Calculated properties

[MACE-MPA-0 (machine-learned potential)] Pd5NiSi3 [Amm2, No. 38]: min. optical phonon freq. at Γ (imag. as negative) = 34.30 cm-1
[MACE-MPA-0 (machine-learned potential)] PbSnHfZrO6 [F-43m, No. 216]: min. optical phonon freq. at Γ (imag. as negative) = -192.9 cm-1
[PBEsol] perovskite-type LaRh3B, uniaxially strained by +2.25% along [001], zero transverse strain: min. optical phonon freq. at Γ (imag. as negative) = 76.31 cm-1
[SevenNet-l3i5 (machine-learned potential)] Zr3GeO8 [Immm, No. 71]: min. optical phonon freq. at Γ (imag. as negative) = 83.63 cm-1
[SevenNet-0+D3(BJ) (machine-learned potential)] TiSnO4 [Cmmm]: min. optical phonon freq. at Γ (imag. as negative) = 56.93 cm-1
[PET-OMAD-S (machine-learned potential)] Al2CS [R3m, No. 160]: min. optical phonon freq. at Γ (imag. as negative) = 148.8 cm-1
[vdW-DF-C09] Cu2AgIn [F-43m, No. 216]: min. optical phonon freq. at Γ (imag. as negative) = 136.5 cm-1
[MACE-MPA-0 (machine-learned potential)] YScO3 [I4/mcm]: min. optical phonon freq. at Γ (imag. as negative) = -245.3 cm-1
[SevenNet-0 (machine-learned potential)] KScTi2O6 [I-42m, No. 121]: min. optical phonon freq. at Γ (imag. as negative) = -206.1 cm-1
[MACE-MPA-0 (machine-learned potential)] PtCo3Si4 [Amm2]: min. optical phonon freq. at Γ (imag. as negative) = 92.87 cm-1
[PET-OMAD-S (machine-learned potential)] Si2GeSn [P3m1, No. 156], -0.75% uniaxial deformation along [1-100]: min. optical phonon freq. at Γ (imag. as negative) = 44.86 cm-1
[PET-OMat-S (machine-learned potential)] Hf2ZrCrC4 [C2/m]: min. optical phonon freq. at Γ (imag. as negative) = 94.22 cm-1
[rev-vdW-DF2] Ag2CoAl [P4/mmm, No. 123]: min. optical phonon freq. at Γ (imag. as negative) = 76.83 cm-1
[PBEsol] cubic cadmium(II) telluride [F-43m, No. 216], (111)-plane biaxial strain: +2%: min. optical phonon freq. at Γ (imag. as negative) = 135.1 cm-1
[PET-OMat-S (machine-learned potential)] RuCo2Ni [P-6m2, No. 187]: min. optical phonon freq. at Γ (imag. as negative) = 115.1 cm-1
[PBE] Cu2BrI [Pmc2_1, No. 26]: min. optical phonon freq. at Γ (imag. as negative) = 32.61 cm-1